DFT results

With r2SCAN, we obtain for ordered Cs₀.₇₅Rb₀.₂₅Si [#9] a volume of 39 Å3/atom.

Calculations on ZrBaTeO₆ [#188] with r2SCAN yield a theoretical density of 5.15 g cm⁻³ and an atomisation energy per atom of 5.54 eV atom⁻¹.